Computed values

Q: What does r2SCAN on r2SCAN+rVV10 geometries give for a surface Ru atom (bonded to 4 H and 9 Ru; 0.1 Å above the adsorbate-free surface's top heavy atom) beside intact adsorbed NH on Ru(0001) slab with H adatoms in threefold fcc sites at full monolayer coverage (surface coverage 0.99 nm⁻²) (remark: at best metastable, as a reacted form is lower; a bond of the surface opens)?
A: The Ru Bader charge (ground state) is 0.19 e and the Ru Bader charge (core-hole state, incl. hole charge) is -0.16 e.

Task: estimate the r2SCAN on r2SCAN+rVV10 geometries result for a surface Ru atom (bonded to 6 Al and 4 Ru, and to Cl of the adsorbate; 0.1 Å above the adsorbate-free surface's top heavy atom; one of 2 alike) beside intact adsorbed BCl3 on pristine RuAl (110) facet (surface coverage 1.00 nm⁻²) (remark: at best metastable, as a reacted form is lower).
Answer: Ru Bader charge (ground state) -1.65 e and Ru Bader charge (core-hole state, incl. hole charge) -1.48 e